Simulation summary

When hexagonal LaNi$_{2}$Al$_{9}$ (P6/mmm) is calculated with r2SCAN, the unscreened plasma energy of the conduction electrons is 4.60 eV, the lowest principal unscreened plasma frequency is 4.54 eV, the lowest plasmon energy is 14.80 eV, the plasmonic FOM (−Re ε/Im ε) at 633 nm is 0.22, the α$_{s}$ (opaque sample) is 34 % and the visible light transmission (VLT) through a 10 nm film is 15 %.

We ran r²SCAN+rVV10 on rhombohedral Sb$_{3}$Se$_{4}$ (R$\bar{3}$m) (remark: elastically unstable) and found that its elastic constant C$_{11}$ is 45.4 GPa, its elastic constant C$_{12}$ is 73.2 GPa, its elastic constant C$_{13}$ is 27.8 GPa, its elastic constant C$_{33}$ is 38.5 GPa, its elastic constant C$_{44}$ is 14.7 GPa and its elastic constant C$_{14}$ is 0.9 GPa.

When monoclinic Li$_{3}$SnSiO$_{4}$(BO$_{3}$) (P2$_{1}$/m) is calculated with r2SCAN, the principal component of the electric field gradient at the tin site is 5.71 ×10²¹ V/m², the EFG asymmetry parameter η at the Sn site is 0.27, the principal component of the electric field gradient at the silicon site is -1.02 ×10²¹ V/m², the EFG asymmetry parameter η at the Si site is 0.43, the principal component of the electric field gradient at the boron site is 2.66 ×10²¹ V/m² and the EFG asymmetry parameter η at the B site is 0.34.

When RuCuZn (P4/nmm) is calculated with r2SCAN, the nearest-neighbour spacing d(Cu–Cu) is 2.49 Å, the shortest Cu–Zn bond length is 2.54 Å and the nearest-neighbour spacing d(Ru–Ru) is 2.56 Å.

When LaScTiIr2 (I-4m2) is calculated with r2SCAN, the perceptual lightness L* is 75, the color coordinate a* is -1, the CIELAB yellow-blue coordinate b* is 2 and the C* is 2.

We ran r2SCAN on Sc6CoAl2 (P-62m) and found that its imaginary dielectric function ε$_{2}$ (interband only) at 0.5 eV is 49, its imaginary dielectric function ε$_{2}$ (interband only) at 0.75 eV is 31, its imaginary dielectric function ε$_{2}$ (interband only) at 1 eV is 32, its imaginary dielectric function ε$_{2}$ (interband only) at 1.25 eV is 25, its imaginary dielectric function ε$_{2}$ (interband only) at 1.5 eV is 22 and its imaginary dielectric function ε$_{2}$ (interband only) at 2 eV is 15.

When monoclinic La$_{6}$IrAg$_{2}$ (P2$_{1}$/c) is calculated with r2SCAN, the La 5d partial density of states at the Fermi level per eV per La atom is 1.16, the La 4f partial density of states at the Fermi level per eV per La atom is 0.12, the Ir 5d partial density of states at the Fermi level per eV per Ir atom is 0.18 and the Ag 4d partial density of states at the Fermi level per eV per Ag atom is 0.046.

When CoCrTe6 (R-3) is calculated with r2SCAN, the density of electronic states at ε$_{F}$ is 0.37 per eV per atom.

When C10H11NO2 (P21) is calculated with HSE06, the computed minimum direct energy gap is 4.56 eV and the computed band-gap energy (incl. SOC) is 4.49 eV.

We ran r2SCAN on Y4SbS3 (Cmmm) and found that its elastic constant C$_{44}$ is 33.8 GPa, its elastic constant C$_{55}$ is 90.7 GPa and its elastic constant C$_{66}$ is 33.3 GPa.

When Cs2AgCeCl6 (Fm-3m) is calculated with r²SCAN+U, the energy separation between the spin-up and spin-down valence band maxima is 1.00 eV and the opposite-spin conduction band edge above the CBM is 0.88 eV.

We ran r²SCAN shifted to the HSE06 gap on monoclinic Cd$_{5}$ZnO$_{6}$ (C2/m) and found that its long-wavelength index of refraction is 2.26, its electronic contribution to the dielectric constant is 5.09, its 589 nm refractive index is 2.43, its long-wavelength birefringence is 0.003, its refractive-index anisotropy at 589 nm is 0.009 and its direct-transition absorption onset at α = 1 × 10⁴ cm⁻¹ is 2.42 eV.

We ran r2SCAN on orthorhombic calcium monosilicide (CaSi) (Pnma) and found that its ρλ figure of merit along the worst transport axis is 59.6 ×10⁻¹⁶ Ω m².

We ran r2SCAN on orthorhombic LaAlSi$_{2}$ (Pnma) and found that its average Bader charge of La is 1.39 e, its average Bader charge of Al is 1.47 e and its average Bader charge of Si is -1.43 e.

We ran HSE06 on BaPbTc2O8 (C2/m) and found that its computed band gap is 1.0 eV.

We ran r2SCAN on rhombohedral Na$_{2}$Ag$_{3}$Zn (R$\bar{3}$m) and found that its E$_{f}$ is -0.1 eV/atom.

We ran r²SCAN shifted to the HSE06 gap on rhombohedral Ce$_{3}$N$_{4}$ (R$\bar{3}$m) and found that its computed absorption onset energy minus bandgap is 0.22 eV, its direct-transition absorption onset at α = 10 × 10⁴ cm⁻¹ is 2.51 eV, its coefficient of direct absorption for 589 nm light is 0.00 per μm and its ideal PCE at 0.5 μm absorber thickness (direct transitions only) is 14.6 %.

When tetragonal BaRuIn$_{2}$Ga (P4/mmm) is calculated with r2SCAN, the imaginary dielectric function ε$_{2}$ (interband only) at 3 eV is 14 and the imaginary dielectric function ε$_{2}$ (interband only) at 5 eV is 5.2.

When orthorhombic TiMnP (Pnma) is calculated with r2SCAN, the average Bader charge of Ti is 1.38 e, the average Bader charge of Mn is 0.25 e and the average Bader charge of P is -1.63 e.

We ran r2SCAN on cubic Na$_{6}$O(AsO$_{4}$)Br (F$\bar{4}$3m) and found that its 4s orbital population per As atom (occupied states) is 0.5, its DOS-weighted average of E − E$_{VBM}$ over occupied As 4s states is -8.82 eV, its 4p orbital population per As atom (occupied states) is 1.2, its DOS-weighted average of E − E$_{VBM}$ over occupied As 4p states is -5.32 eV, its 2p orbital population per O atom (occupied states) is 5.2 and its DOS-weighted average of E − E$_{VBM}$ over occupied O 2p states is -2.44 eV.

We ran r2SCAN on tetragonal ZrNbBi (I4/mmm) and found that its shear modulus is 30.1 GPa, its elastic modulus (E) is 82.7 GPa, its Poisson's ratio is 0.38, its crystal density is 9.68 g/cm3, its bulk modulus of elasticity is 109 GPa and its universal anisotropy factor A$_{U}$ is 7.9.

We ran r2SCAN on cubic caesium aluminate (CsAlO$_{2}$) (Fd$\bar{3}$m) and found that its elastic constant C$_{11}$ is 137 GPa, its elastic constant C$_{12}$ is 84.6 GPa and its elastic constant C$_{44}$ is 84.1 GPa.

We ran HSE06 on triclinic zinc ultraphosphate (ZnP$_{4}$O$_{11}$) (P$\bar{1}$) and found that its computed band gap is 6.9 eV.

We ran r²SCAN+rVV10 on orthorhombic C$_{8}$H$_{4}$CuN$_{2}$O$_{4}$ (Pnma) and found that its largest spin magnetic moment in an atom-centered sphere is 0.59 μ_B and its min E(other magnetic orders) − min E(altermagnetic orders) is -1.2 meV per magnetic atom.